Simulation summary

- AgPdI₃O₉ in #2: r2SCAN+rVV10 cohesion energy 3.04 eV per atom
- tetragonal FeTe: r²SCAN cohesion energy 3.60 eV per atom; vs experimental value: cohesive energy = 650 kJ/mol (heats of formation)
- Co2MnSn in Fm-3m: r²SCAN cohesion energy 4.12 eV per atom
- TiB in Pnma: r2SCAN+rVV10 cohesion energy 6.52 eV per atom; vs experimental value: cohesive energy = 279 kcal/mol (298 K)
- LuNiC2 in Amm2: r2SCAN+rVV10 cohesion energy 6.67 eV per atom
- orthorhombic AlGdO₃: r²SCAN cohesion energy 6.81 eV per atom
- AlSrLiF₆ (LiSAF): r²SCAN cohesion energy 5.23 eV per atom
- alpha-Bi2O3 in P21/c, on the r2SCAN structure: RPA cohesion energy 3.78 eV per atom; vs experimental value: cohesive energy = 1735.6 kJ/mol (298 K, standard enthalpy of atomisation)
- Al₂FeO₄ spinel: r²SCAN cohesion energy 6.04 eV per atom
- D019 Al₃Y: r2SCAN+rVV10 cohesion energy 4.37 eV per atom
- Ag₃PO₄ in #218: r²SCAN cohesion energy 4.14 eV per atom
- Na₂B₈O₁₃ in #14: r²SCAN cohesion energy 6.42 eV per atom
- rock-salt CaS, at the r2SCAN geometry: RPA cohesion energy 4.60 eV per atom; vs experimental value: cohesive energy = 4.751 eV per atom (rock salt)
- A15 PbNb₃: r2SCAN+rVV10 cohesion energy 5.85 eV per atom
- Nb5Ge3 in I4/mcm: r²SCAN cohesion energy 6.02 eV per atom
- orthorhombic ZnSiN2 in Pna21: r2SCAN+rVV10 cohesion energy 5.05 eV per atom
- L21 InMnNi₂: r²SCAN cohesion energy 3.93 eV per atom
- cementite-type Pd₃Si, at the r2SCAN geometry: RPA cohesion energy 4.37 eV per atom
- PtTe in #166: r²SCAN cohesion energy 4.35 eV per atom
- AlOCl in #59, at the r2SCAN+rVV10 geometry: AFQMC cohesion energy 5.24 eV per atom
- ScCu2 in I4/mmm, on the r2SCAN structure: RPA cohesion energy 3.74 eV per atom
- CsCl-type AlCo: r²SCAN cohesion energy 4.70 eV per atom
- C15 HfZn2 in Fd-3m: r2SCAN+rVV10 cohesion energy 3.65 eV per atom
- Hf₃Si₂ in #127: r2SCAN+rVV10 cohesion energy 6.80 eV per atom